Simulation summary

Task: estimate the HSE06 (partly with r2SCAN force constants) result for monoclinic HfO2.
Answer: upper frequency limit of the phonon spectrum 24.6 THz, slow S-wave velocity VS2 averaged over propagation directions 2.99 km/s, fast S-wave velocity VS1 averaged over propagation directions 3.53 km/s and orientation-averaged P-wave velocity VP 6.15 km/s

Task: estimate the HSE06 (partly with r2SCAN force constants) result for β-Si3N4 (P63/m, #176).
Answer: upper frequency limit of the phonon spectrum 34.5 THz, slow S-wave velocity VS2 averaged over propagation directions 6.10 km/s, fast S-wave velocity VS1 averaged over propagation directions 6.97 km/s and orientation-averaged P-wave velocity VP 11.5 km/s